CpRh(C2H4)2/purge/H2/purge sequence for thermal Rh ALD on Rh(100), doses: 10 Pa for 2 s then 100 Pa for 10 s, with 5 s purges by a mean-field microkinetic model on optB88-vdW//rev-vdW-DF2 (worse than guessing on published processes) (remark: this model missed its lab check; the precursor already loosens a ligand as it lands; the model has no sink for the precursor's carbon, so any that stays limits growth; no growth of Rh; that may be false, as this functional puts deposition too far uphill) => net Rh GPC at 100 °C 0.073 atoms/nm²